First-principles data

* Cu2Pb3Se2Te3 [R3m]: PBEsol formation enthalpy -0.19 eV per atom
* BaLaSn2O6 [Fm-3m], on the lattice of BaLaAl2O6: LDA theoretical electronic band gap 0.00 eV
* GeHf [Cmcm]: HSE06 (remark: doubtful) average Fermi velocity 4.894 10⁵ m/s
* AlHf4P [I422]: r2SCAN formation enthalpy -0.76 eV per atom